rhombohedral Na2Cd(CO3)2 (R-3) by DFT (r2SCAN) -> elastic shear modulus 30 GPa, elastic modulus (E) 77 GPa
LiNbO2 (P63/mmc) by an optimally tuned hybrid (PBE-based) -> tuned short-range Hartree–Fock exchange fraction 15.3 %, ⟨r²⟩ − ⟨r⟩² of the Wannier function used for tuning 5.12 Å²
trigonal Na3NiFe5F18 (P321) by r2SCAN+U -> V/N 12.5 Å3/atom
Ba3Hf2ZrO9 (P63/mmc) by hybrid DFT (HSE06) -> calculated E_g (direct) 4.94 eV, calculated electronic band gap E_g with SOC included 4.93 eV, density 7.30 g cm⁻³, energy above the convex hull of competing phases 62 meV atom⁻¹
hexagonal YbGaGe (P63/mmc) by DFT (r2SCAN) -> net magnetization 0.00 μB per atom
orthorhombic SmSCl (Pmmn) by vdW-DF-cx -> density 4.39 g cm⁻³, energy above the convex hull of competing phases 81 meV atom⁻¹
hexagonal Sr12Ni2Sn5 (P-6) by DFT (r2SCAN) -> net magnetization 0.02 μB per atom
cubic Li2AlB (F-43m) by DFT-PBE -> calculated E_gap 0.66 eV
rhombohedral NiPtF6 (R-3) by DFT (r2SCAN) -> elastic shear modulus 32 GPa, elastic modulus (E) 80 GPa
K2Fe3F8 (R-3) by r2SCAN+U+rVV10 -> calculated E_g (direct) 2.87 eV
monoclinic K3Ti2F9 (C2) by r2SCAN+U -> ΔH_f -3.47 eV atom⁻¹
hexagonal TlZrSe2 (P63/mmc), no spin by DFT (r2SCAN) -> bulk modulus B 54 GPa
trigonal SmCrTeO6 (P-31c) by hybrid DFT (HSE06) (remark: 4f moments left out) -> largest local moment 2.45 μ_B, saturation magnetization 0.00 T, energetic preference for ferromagnetism over the lowest-lying alternative ordering -4 meV per magnetic atom
cubic CmFe4P12 (Im-3) by DFT (r2SCAN) -> density 5.97 g cm⁻³, energy above the convex hull of competing phases 6 meV atom⁻¹, cohesive energy of the solid 4.25 eV atom⁻¹, DOS at E_F 0.21 per eV per atom
monoclinic Sr4CoO5 (P21/m) by DFT (r2SCAN) -> V/N 16.1 Å3/atom
orthorhombic BaSrIrH5 (Imm2) by DFT (r2SCAN) -> net magnetization 0.00 μB per atom
SiH4 (P213) by r2SCAN+D3 -> V/N 14.0 Å3/atom
monoclinic Ba2CaCl6 (P21/c) by r2SCAN+rVV10 -> ΔH_f -2.91 eV atom⁻¹
hexagonal HfZrNi6 (P63/mmc) by DFT-PBEsol -> ΔH_f -0.52 eV atom⁻¹
rhombohedral Fe3AsH (R-3m) by DFT (r2SCAN) -> V/N 10.6 Å3/atom
Zn2ThSiN4 (I-42m) by hybrid DFT (HSE06) -> ΔH_f -0.88 eV atom⁻¹
monoclinic SrZnB2O5 (C2) by DFT (r2SCAN) -> density 3.97 g cm⁻³, energy above the convex hull of competing phases 23 meV atom⁻¹, cohesive energy of the solid 5.93 eV atom⁻¹
monoclinic V(OH)3 (Cc) by r2SCAN+U+rVV10 -> V/N 7.4 Å3/atom
monoclinic Hg2Au4SeS3 (P21) by r2SCAN+rVV10 -> net magnetization 0.00 μB per atom
C14 ZrMn2 (P63/mmc) by DFT-PBE -> V/N 14.4 Å3/atom
K3Na2Lu7O13 (Pmn21), compare: mixture by DFT (LDA) -> V_0 (LDA) 13.51 Å3/atom, formation energy in the local density approximation -3.220 eV atom⁻¹
tetragonal GdRh2SiB (I4mm) by DFT-PBE -> density 8.94 g cm⁻³, energy above the convex hull of competing phases 59 meV atom⁻¹, cohesive energy of the solid 6.04 eV atom⁻¹, DOS at E_F 0.36 per eV per atom
trigonal BeHfN2 (P3m1) by r2SCAN+rVV10 -> ΔH_f -1.50 eV atom⁻¹
monoclinic nickel(II) chromite (P2/m) by r2SCAN+U -> density 5.34 g cm⁻³, energy above the convex hull of competing phases 108 meV atom⁻¹ [experimental value: NiCr2O4 (spinel, Fd-3m): density 5.27 g/cm³]
cubic silver monochloride (Pm-3m) by hybrid DFT (HSE06) -> calculated E_g (direct) 3.48 eV, density 5.93 g cm⁻³, energy above the convex hull of competing phases 166 meV atom⁻¹ [experimental value: AgCl (Fm-3m): density 5.56 g/cm³ (single crystal, 293 K); AgCl (phase not stated): smallest direct gap 5.46 eV (4.2 K, exciton peak plus binding energy, optical absorption)]
Li2ZrP2 (P-3m1) by DFT (r2SCAN) -> bulk modulus B 69 GPa
TlCo2SbO6 (R-3), no spin by r2SCAN+rVV10 -> calculated E_g (direct) 1.37 eV